First-principles data

crystal, symmetry, case, method, remark, result
CuHgBeInTe4, I-4, interstitial hydrogen atom, "r2SCAN, against HSE06's band edges", -, position of the defect's donor level below E_CBM 0.64 eV; acceptor ionisation energy (E_A − E_V) 0.74 eV; depth of the deepest CTL from the closest band edge 0.64 eV; formation energy of H_i⁺ at the VBM 1.18 eV
AgW2S4I, P2/c, interstitial hydrogen atom, "r2SCAN+rVV10, against HSE06's band edges", -, position of the defect's donor level below E_CBM 1.18 eV; acceptor ionisation energy (E_A − E_V) 0.60 eV; depth of the deepest CTL from the closest band edge 0.60 eV; formation energy of H_i⁺ at the VBM 1.33 eV
InAlO3, Pnma, silicon incorporated on the aluminum sublattice, a hydrogen-like model (on r2SCAN+rVV10's band mass), a hydrogen-like estimate, position of the defect's donor level below E_CBM 0.06 eV; depth of the deepest CTL from the closest band edge 0.06 eV
HgZn3O4, Pmn21, interstitial H, a hydrogen-like model (on r2SCAN's band mass), a hydrogen-like estimate, position of the defect's donor level below E_CBM 0.01 eV; depth of the deepest CTL from the closest band edge 0.01 eV